Simulation summary

Crystal	Symmetry	System	Theory	Remark	Result
Nb3S (niobium sulfide)	C2	N substitutional on S (N_S), 1 in 8	r²SCAN	-	D(E) averaged from about 0.4 eV below to about 0.4 eV above EF 0.593 states/eV per atom
SrNiCu2Ga4 intermetallic	R-3m	-	HSE06	-	D(E) averaged from about 0.2 eV below to about 0.2 eV above EF 0.281 states/eV per atom
tiemannite (HgSe)	-	Al substitutional on Hg (Al_Hg), 1 in 16	PBEsol	-	calculated ε(lowest unoccupied) − ε(highest occupied) 0.000 eV
α-cristobalite GeO2	P4_12_12	neutral H at an interstitial site (H_i), 24-atom cell, O-rich	HSE06	doubtful: it includes the strain energy of another functional's geometry	formation energy 2.23 eV
Li4BaBi2 intermetallic	R-3m	(10-10) slab, 5.6 Å film	LDA	doubtful: the cells may differ in a second way, such as a distortion that only some of them made, so their differences needn't come from the stated change	E_vac − E_CBM 2.76 eV
SrNbO3	I4/mcm	-	PBEsol+DMFT	-	largest lasting magnetic moment of any d shell in the paramagnetic regime 0.172 Bohr magnetons; largest instantaneous d-shell magnetic moment 1.493 Bohr magnetons
Ag2F5	C2/c	(100) surface, 13.5 Å film	HSEsol	doubtful: it includes the strain energy of another functional's geometry	surface energy -0.34 J/m^2
La6RhCo2 intermetallic	P-31m	(11-20) slab, 3.5 Å film	r2SCAN+rVV10	-	surface energy 0.99 J/m^2
CrSi2 (chromium silicide)	Fddd	neutral Cr antisite on the Si site (Cr_Si), 36-atom cell	r²SCAN	doubtful	average displacement of first-nearest-neighbor atoms away from the defect site 0.015 Å; displacement d_max of the most displaced host atom 0.091 Å
HfVSe3Te	Cm	-	PBEsol	doubtful: it includes the strain energy of another functional's geometry	formation enthalpy -0.85 eV/atom
ordered Sn0.125Ge0.25Si0.625	Pmm2	As substitutional on Ge (As_Ge) (site 2 of 2), 1 in 8	LDA	doubtful: it includes the strain energy of another functional's geometry	energy of substitution 0.42 eV
Pt4NiAg intermetallic	P4/mmm	(110) slab, 7.8 Å film	MACE-MPA-0 (machine-learned potential)	-	surface energy 1.76 J/m^2
CsPS3	Immm	Sb substitutional on S (Sb_S) (5-fold site), 1 in 18	r2SCAN+rVV10	-	net spin magnetisation per cell 1 Bohr magnetons; largest local spin magnetic moment μ_spin 0.290 Bohr magnetons
Ni2AuIn2 intermetallic	P4/mbm	(100) slab, 13.7 Å film	BEEF-vdW	doubtful: it includes the strain energy of another functional's geometry	surface energy 1.24 J/m^2
La2BiO2 (lanthanum bismuth oxide)	I4/mmm	S substitutional on O (S_O), 1 in 10	optB88-vdW	doubtful: it includes the strain energy of another functional's geometry	energy of substitution 4.30 eV
Y6TaNbO14 (yttrium tantalum niobium oxide)	C2	-	PBEsol	-	average electronic part of the relative permittivity 4.704; n∞ (orientational average) 2.169